Simulation summary

[r²SCAN] Al5TaTi2 (space group #139): B0 = 131 GPa